Computed values

Zn2RhTi in Fm-3m, No. 225 was studied in r2SCAN meta-GGA, where its theoretical band-gap energy equals 0.00 eV.

NiY6Te2 in P-62m, No. 189 was studied in GGA-PBE, where its magnetization M equals 0.12 μ_B/atom.

AuScSi in P-6m2, No. 187 was studied in r2SCAN+rVV10, where its volumetric mass density equals 8.54 g/cc, its decomposition energy (negative if stable) equals -59 meV atom⁻¹, its cohesive energy (E_coh) equals 5.09 eV atom⁻¹ and its total DOS at the Fermi energy equals 0.12 per eV per atom.

ZrCu3LiS4 in P-43m, No. 215 was studied in HSE06 hybrid DFT, where its ΔEf equals -0.98 eV atom⁻¹.

TmErN2 in R-3m, No. 166 was studied in HSE06 hybrid DFT (remark: 4f levels left out), where its theoretical lowest direct bandgap equals 1.45 eV.

Within r2SCAN meta-GGA, SrHfO3 in R-3 is found to have a volumetric mass density of 7.05 g/cc, a decomposition energy (negative if stable) of 86 meV atom⁻¹ and a cohesive energy (E_coh) of 6.90 eV atom⁻¹. Measurements on SrHfO3 (perovskite) find a density of 7.74 g/cm³ (from unit-cell volume).

Within GGA-PBE, Al8YLi4 in I4/mmm, No. 139 is found to have a volume of 16.7 Å^3/atom.

ScNiF6 in C2, No. 5 was studied in r2SCAN+U, where its volumetric mass density equals 3.85 g/cc and its decomposition energy (negative if stable) equals 47 meV atom⁻¹.

Np2P in P-3m1, No. 164 was studied in GGA-PBE, where its volume equals 18.1 Å^3/atom.

NaK2BF6 in Fm-3m, No. 225 was studied in r2SCAN meta-GGA, where its volumetric mass density equals 3.18 g/cc, its decomposition energy (negative if stable) equals 279 meV atom⁻¹ and its cohesive energy (E_coh) equals 4.27 eV atom⁻¹.

PtMgY in P-62m, No. 189 was studied in r2SCAN meta-GGA, where its volumetric mass density equals 8.04 g/cc, its decomposition energy (negative if stable) equals -84 meV atom⁻¹, its cohesive energy (E_coh) equals 4.85 eV atom⁻¹ and its total DOS at the Fermi energy equals 0.78 per eV per atom.

Within HSE06 hybrid DFT, TaSrCsO4 in Cmcm, No. 63 is found to have a ΔEf of -2.75 eV atom⁻¹.